DFT results

Calculations on wurtzite AlN with Li on 2.08% of the cation sites and Hf on 4.17% of the cation sites (stress-free, one quasi-random Al45Hf2LiN48 cell) with r2SCAN+rVV10 yield a mean Al charge state from Bader partitioning, positive for electron loss of 2.50 e, a mean Hf charge state from Bader partitioning, positive for electron loss of 2.33 e, a mean Li charge state from Bader partitioning, positive for electron loss of 0.87 e and a mean N charge state from Bader partitioning, positive for electron loss of -2.46 e.